Simulation summary

| crystal | theory | remark | result |
|---|---|---|---|
| tetragonal niobium arsenide (103) on hexagonal BaAgP (11-20) | r2SCAN+rVV10 | - | closest atomic contact across the interface 2.34 Å; potential step due to the interface dipole 1.97 eV |
| β-Mo2N (001) on cubic calcium (100) | r2SCAN+rVV10 | - | work of separation 1.83 J m-2; closest atomic contact across the interface 2.41 Å; junction contact potential 0.795 eV |
| fcc thorium (100) on cubic strontium oxide (100) | r2SCAN+rVV10 | this method failed a lab check: work of separation | work of separation 1.43 J m-2 |
| InAlP2 (001) with a calcium monosilicide overlayer | r2SCAN with HSE06 band edges | this method failed a lab check: a barrier's change between two contacts on one III–V crystal; this method failed a lab check: a barrier's change between two nitrides or other such compounds on Si or Ge | n-type Schottky barrier 0.798 eV; p-type Schottky barrier 1.43 eV |
| cubic yttrium phosphide (100) on rhombohedral strontium cyanamide (01-12) | r2SCAN+rVV10 | - | closest atomic contact across the interface 2.45 Å; potential step due to the interface dipole 1.41 eV |
| cubic silicon (110) on tetragonal barium titanate (100) | r2SCAN+rVV10 | - | work of separation 1.46 J m-2; closest atomic contact across the interface 1.65 Å; potential step due to the interface dipole 0.560 eV |
| orthorhombic lanthanum yttrium oxide (001)/half-Heusler HoNiSb (110) interface | r2SCAN+rVV10 with HSE06 band edges | 4f levels left out | valence band lineup (LaYO3 measured from HoNiSb) -3.97 eV; conduction band lineup (LaYO3 measured from HoNiSb) 1.97 eV |
| orthorhombic Cu2SnTe3 (101) on emplectite BiCuS2 (001) | r2SCAN+rVV10 | - | closest atomic contact across the interface 2.30 Å; potential step due to the interface dipole -0.467 eV |